Simulation summary

formula, space group, functional, strongest infrared line [cm-1], strongest infrared line's intensity [km/mol], total infrared intensity [km/mol], highest polar longitudinal frequency [cm-1]
triclinic Ag2AsPSe4, #1, r2SCAN+rVV10 and r2SCAN, 340, 108, 726, 380
hexagonal KCd(CO3)F, #188, r²SCAN, 1441, 2561, 3507, 1526
monoclinic CaZnTi2O6, #15, r²SCAN, 597, 2688, 10301, 891
orthorhombic NaLiY2F8, #63, r²SCAN, 351, 347, 3448, 585
monoclinic KF·4H2O, #14, r2SCAN+rVV10 and r2SCAN, 3465, 1448, 9897, 3683
triclinic C10H16CdN2O4S4, #2, r2SCAN+rVV10 and r2SCAN, 2142, 2445, 6270, 3139
tetragonal Cu6NbVSe8, #111, r²SCAN, 316, 148, 463, 353
cubic BaTaF7, #205, r²SCAN, 541, 525, 2444, 651
triclinic Lu2V2O7, #1, r2SCAN+U and HSE06, 607, 2021, 16446, 886
orthorhombic Zn3As2O6, #55, r²SCAN, 670, 773, 5659, 782
orthorhombic TcP3, #62, r²SCAN, 233, 1125, 3316, 511
tetragonal Sr2MnSbO6, #87, r2SCAN+U and HSE06, 633, 3013, 8667, 778
tetragonal Tl4HgI6, #128, r2SCAN+rVV10 and r2SCAN, 43, 268, 866, 177
rhombohedral Sr3(AsO4)2, #166, r²SCAN, 803, 2251, 6667, 934
AgGaGeS4, I-4, r²SCAN, 333, 844, 1972, 411
NdHo3S6, P21/m, r²SCAN, 185, 864, 4914, 353
rhombohedral Bi6MoO12, #148, r²SCAN, 569, 6018, 31193, 682
monoclinic SrMn(PO4)2, #12, r2SCAN+U and HSE06, 897, 3662, 12404, 1194
As2O3, P21, r2SCAN+rVV10 and r2SCAN, 612, 720, 3913, 845
monoclinic C3H3CsN2O3S, #14, r2SCAN+rVV10 and r2SCAN, 3312, 1072, 4852, 3331
orthorhombic SrCaMgSbP, #36, r2SCAN+rVV10 and r2SCAN, 312, 422, 2017, 346
NdP3O9·3H2O, P-6, r²SCAN, 1024, 3380, 15108, 3755
SrSe2, I4/mcm, r2SCAN+rVV10 and r2SCAN, 144, 213, 354, 183
LiSm2IrO6, P21/c, r2SCAN and HSE06, 564, 753, 8844, 711